{"formula": "tetragonal SnSbTe", "sg": "P4/nmm", "xc": "r²SCAN+rVV10", "density [g/cm³]": 6.74, "energy above competing phases [meV/atom]": 78, "cohesive energy [eV/atom]": 3.03, "states at Fermi level [per eV per atom]": 0.39}
{"formula": "(100)-oriented orthorhombic HgCd2SeS2 surface", "sg": "Cmc21", "xc": "r²SCAN+rVV10", "surface energy [J/m²]": 0.39}
{"formula": "tetragonal SrCuO2", "xc": "DFT-HSE06", "remark": "or more, without spin-orbit coupling", "hole mass in HSE06, in the heaviest direction [mₑ]": 50}
{"formula": "orthorhombic ordered Cs0.75K0.25Se", "sg": "Immm", "xc": "r²SCAN+rVV10", "bulk modulus [GPa]": 16}
{"formula": "cubic Cs2In2O3", "sg": "P213", "xc": "DFT-r2SCAN", "electronic permittivity": 4.39}
{"formula": "cubic perovskite SrTaO3", "sg": "Pm-3m", "xc": "r²SCAN, from the optical spectrum", "plasma energy of the free electrons [eV]": 5.01}
{"formula": "tetragonal HfGeTe", "sg": "P4/nmm", "xc": "DFT-r2SCAN", "phonon-limited resistivity at 300 K [μΩ cm]": 16.4}
{"formula": "hexagonal BaPdO3", "sg": "P63/mmc", "xc": "DFT-HSE06", "calculated least direct gap [eV]": 1.63}
{"formula": "tetragonal MnV2O6", "sg": "P42/mnm", "xc": "r²SCAN+U, with HSE06's ε∞", "static dielectric constant": 180.7}
{"formula": "monoclinic Fe2ZnAl3", "sg": "C2", "xc": "DFT-r2SCAN", "density [g/cm³]": 5.36, "energy above competing phases [meV/atom]": 103, "cohesive energy [eV/atom]": 3.70, "states at Fermi level [per eV per atom]": 0.44}
{"formula": "tetragonal K2NaAu2", "sg": "P42/mnm", "xc": "DFT-r2SCAN", "formation energy [eV per atom]": -0.24}
{"formula": "half-Heusler MgPtSb", "xc": "DFT-r2SCAN", "volume [Å³ per atom]": 20.8}
{"formula": "Pd3Ag2Au3", "sg": "I-4m2", "case": "(116) surface", "xc": "DFT-r2SCAN", "surface energy [J/m²]": 1.28}
{"formula": "CaTeO4", "sg": "Pbcn", "xc": "a photodiode's simulation (drift-diffusion, with HSE06's gap and AMSET on r²SCAN's bands)", "photodiode bandwidth [GHz]": 3.15, "bandwidth-efficiency product [GHz]": 3.15, "saturation current density [A/cm²]": 217.6, "quantum efficiency at 193 nm [%]": 100}
{"formula": "cubic Ag2ZnI4", "sg": "Fd-3m", "xc": "r²SCAN+rVV10", "magnetic moment [μB per atom]": 0.00}
{"formula": "orthorhombic LuYCo4", "sg": "Immm", "xc": "r²SCAN, quasi-harmonic to first order", "mean linear thermal expansion at 300 K by r2SCAN [10⁻⁶/K]": 9.1, "mean linear thermal expansion from 300 to 1000 K by r2SCAN [10⁻⁶/K]": 9.5, "mean Grüneisen parameter at 300 K by r2SCAN": 1.25, "thermal pressure coefficient at 300 K by r2SCAN [MPa/K]": 2.87}
{"formula": "(11-1)-oriented monoclinic VO2 surface", "sg": "P21/c", "xc": "DFT-r2SCAN", "ionization energy [eV]": 5.54}
{"formula": "orthorhombic Fe2CoNi", "sg": "Pmmm", "xc": "G₀W₀@PBEsol", "lifetime of electrons at 2 eV by G0W0 from PBEsol [fs]": 2.1, "inelastic mean free path of electrons at 2 eV by G0W0 from PBEsol [nm]": 1.4, "inelastic mean free path of electrons at 5 eV by G0W0 from PBEsol [nm]": 1.3, "lifetime of holes at 2 eV by G0W0 from PBEsol [fs]": 3.1, "inelastic mean free path of holes at 2 eV by G0W0 from PBEsol [nm]": 0.6, "ratio of majority to minority electrons' paths at 2 eV by G0W0 from PBEsol": 22.4}
{"formula": "monoclinic Pr2MgNiO6", "sg": "P21/m", "xc": "DFT-r2SCAN", "formation energy [eV per atom]": -2.72}
{"formula": "rhombohedral ZnAl4Sb4Te", "sg": "R3m", "case": "temperature: 300", "xc": "Boltzmann equation in PET-MAD, on a structure that the potential relaxed and DFT didn't", "mean lattice thermal conductivity at 300 K by the Boltzmann equation in a learned potential [W/(m K)]": 18.66, "lattice thermal conductivity in its best direction at 300 K by the Boltzmann equation in a learned potential [W/(m K)]": 20.08, "lattice thermal conductivity in its worst direction at 300 K by the Boltzmann equation in a learned potential [W/(m K)]": 15.81, "ratio of the best direction's lattice thermal conductivity to the worst's at 300 K by the Boltzmann equation in a learned potential": 1.27, "mean lattice thermal conductivity with one isotope of each element at 300 K by the Boltzmann equation in a learned potential [W/(m K)]": 19.14, "mean width of the phonons, as a share of their frequency, at 300 K by the Boltzmann equation in a learned potential [%]": 0.49}
{"formula": "Mg(BF4)2", "sg": "P-3m1", "xc": "G₀W₀@r²SCAN", "calculated least direct gap by G0W0 with spin-orbit coupling [eV]": 14.24, "calculated excess of the least direct gap over the band gap by G0W0 with spin-orbit coupling [eV]": 0.12}
{"formula": "(110)-oriented tetragonal Be2PoTe surface", "sg": "I-42d", "xc": "DFT-r2SCAN", "ionization energy [eV]": 5.20}
{"formula": "cubic Ca2RuPdH6", "sg": "Fm-3m", "xc": "DFT-r2SCAN", "magnetic moment [μB per atom]": 0.00}
{"formula": "orthorhombic Sc3TiN4", "sg": "Cmmm", "xc": "DFT-r2SCAN", "bulk modulus [GPa]": 234}